Computed values

Compound & Symmetry & System & Method & Remark & Result \\
\hline
K2LiAlH6 & R-3m & H vacancy, site 18h at 0.14 0.86 0.46, in equilibrium with the phases into which the crystal would decompose & r2SCAN with HSE06 band edges & - & defect formation enthalpy with the Fermi energy at midgap 0.31 eV \\
NiPSe3 (nickel phosphorus triselenide) & #12 & (001) surface plane, outermost layer 3 Se, subsurface P & r2SCAN+rVV10 & - & cleavage energy 19.2 meV Å⁻²; direction-averaged surface stress (tensile positive) 0.0 N/m \\
TbErAg2Se4 & Cmm2 & - & DFT (r2SCAN) & 4f levels left out & energy above hull (E_hull) 0.0 meV per atom; volumetric mass density 7.32 g/cm^3 \\
bixbyite yttrium sesquioxide & - & nearest-neighbor V_Y–N_O pair & hybrid DFT (HSE06) & N_O–v_Y(-4) may not be converged & binding energy for (N_O–V_Y)[-4] from N_O[-1] + V_Y[-3] (isolated defects minus complex) -1.55 eV \\
4H-carborundum & - & point defect C_Si, 2a site at x = 0, y = 0, z = 0, growth conditions giving the lowest defect formation energy & r2SCAN with HSE06 band edges & - & formation energy (charge 0, Fermi level at VBM) 3.27 eV \\
Ti2VC2 (101) & #12 & outermost layer Ti2VC2, subsurface Ti2VC2 & DFT (r2SCAN) & - & γ_surf 2.27 J m⁻² \\
wurtzite-stannite Cu2MnGeS4 (120) & - & outermost layer CuS, subsurface MnS and S, from the bulk band edges & DFT (r2SCAN) & - & VBM depth below vacuum 5.12 eV \\
GaAs (gallium monoarsenide) & - & nearest-neighbor Zn_Ga–Ga_As pair & hybrid DFT (HSE06) & - & total magnetic moment in charge state 0 1 μ_B; total magnetic moment in charge state -1 0 μ_B; total magnetic moment in charge state -2 1 μ_B \\
α-quartz silicon(IV) oxide & - & nearest-neighbor Li_i–N_O pair & PBE0 & the host may rearrange around N_O–Li_i(-2); some electrons of N_O–Li_i(-2) may be the host's own; the host may rearrange around Li_i(-1) & binding energy for (N_O–Li_i)[-2] from N_O[-1] + Li_i[-1] (isolated defects minus complex) -0.11 eV \\
BeSiAsP & #9 & point defect Nb_Si & r2SCAN with HSE06 band edges & - & ZPL position for electron capture by a center of charge +1 1.25 eV; relaxation energy E_rel (electron capture, initial charge +1) 0.10 eV; peak photon energy emitted if electron capture by the +1 charge state is radiative 1.16 eV; PL FWHM (300 K, electron capture, initial charge +1) 0.17 eV \\
BaCuTaSe4 (102) & #11 & outermost layer Se (out of 3 Se), subsurface Cu, Ta, Ba, Se, 2 Se (out of 3 Se) and 3 Se, from the bulk band edges & hybrid DFT (HSE06) & - & VBM depth below vacuum 5.26 eV \\
Dy2ZrS5 (100) & #62 & outermost layer half a layer of Zr2S2, subsurface 2 S, from the bulk band edges & DFT (r2SCAN) & 4f levels left out & EA 4.01 eV \\
Y5Pt3 (10-11) & #193 & outermost layer YPt, subsurface Y and, on the other side, outermost layer Y, subsurface Pt & DFT (r2SCAN) & - & average surface energy of the two slab faces 1.10 J m⁻²; average tensile surface stress (τ_11 + τ_22)/2 0.4 N/m \\
tetragonal lanthanum oxide fluoride & #129 & point defect Co_La & r2SCAN with HSE06 band edges & - & ε(+1/0) − E_v 1.50 eV; E_c − ε(+1/0) 4.87 eV; ε(0/-1) − E_v 2.99 eV; E_c − ε(0/-1) 3.38 eV; ε(-1/-2) − E_v 4.28 eV; E_c − ε(-1/-2) 2.08 eV \\
YRhGe2 (001) & #71 & outermost layer half a layer of Y, subsurface 2 Ge & DFT (r2SCAN) & - & workfunction 2.79 eV \\
ZnIn2TeSe3 & #1 & point defect V_Zn & r2SCAN+rVV10 with HSE06 band edges & - & PL FWHM (300 K, electron capture, initial charge -1) 0.29 eV \\